First-principles data

HSE06 run on CaZn2AlSi, (100)-oriented film, film thickness ca. 12 Å, Miller indices {100} in the underlying tetragonal lattice, Ba substitution at the outermost Ca positions finished: electron work function = 3.29 eV
GAM run on ordered BaS0.2Se0.8 [Immm], (1 0 0)-oriented surface, film thickness 4.6 Å (remark: doubtful: it includes the strain energy of another functional's geometry) finished: surface energy = 0.43 J/m2
r2SCAN run on Ag3Al [R-3m], (11-20)-oriented surface, film thickness 4.3 Å finished: surface energy = 1.11 J/m2
r2SCAN+SOC run on HfTi5In6 [Immm], (001) surface, 12.6 Å film finished: electron work function = 4.16 eV
PBEsol run on CaIrGa3 [I4mm], neutral Ga vacancy (8-fold site), 25-atom cell finished: N(E) within ~0.4 eV of EF = 0.499 states/eV per atom
PBEsol run on Pd2Au2AgCu2 [C2/m] (remark: without LO-TO splitting) finished: highest Γ-point phonon frequency = 196 cm-1
r2SCAN run on Ti2VMo2 [R-3m], (0001)-oriented surface, film thickness 13.5 Å finished: avg. NN distance rNN = 2.594 Å, slab thickness d between the centres of the outermost atoms = 12.30 Å, minimum atomic pair distance r_min = 2.507 Å
r2SCAN run on Ta2Ru [P-3m1], Ti at the Ta position (next to 5 Ru and 3 Ta), 1-in-24 replacement finished: N(E) within ~0.4 eV of EF = 0.433 states/eV per atom
r2SCAN+D3(BJ) run on CuSe2Cl [P21/c], sheet, 5 layers finished: cleavage energy Ecl = 0.35 J/m2
HSE06 run on CoAl3 [P-3m1], neutral Al vacancy (3-fold site), 36-site supercell, μ_Al at the Al-rich limit (remark: doubtful: it includes the strain energy of another functional's geometry) finished: defect formation enthalpy ΔHf = 0.76 eV
r2SCAN run on MgHf2C [R-3m], (11-20)-oriented surface, film thickness 4.9 Å finished: electron work function = 3.36 eV
PBEsol run on FeCo2Pt5Ni2 [P4/mmm] finished: transverse elastic wave velocity in the polycrystal = 2.670 km/s, Debye temperature from elastic constants = 377.6 K
PBEsol+DMFT run on CuFeCoGe2 [Pmma] finished: maximum PM-phase persistent d-shell moment = 0.481 μB, max. d-shell μ_inst = 1.767 μB, mass enhancement m*/m = 1.507
HSE06 run on ZnV2O4 [Fd-3m], Cu at the vanadium position, 1-in-8 replacement (remark: not the ground state; doubtful) finished: total spin magnetic moment of the cell = 12 μB, maximum site-projected spin moment = 1.848 μB
PBEsol run on Cu4Zn2SiGeS8 [C2] finished: mean separation ⟨d⟩ between germanium and its 4 closest neighbors = 2.252 Å, mean separation ⟨d⟩ between silicon and its 4 closest neighbors = 2.163 Å
r2SCAN+D4+SOC run on RbKS [Pnma] (remark: doubtful: it includes the strain energy of another functional's geometry) finished: formation energy = -1.28 eV per atom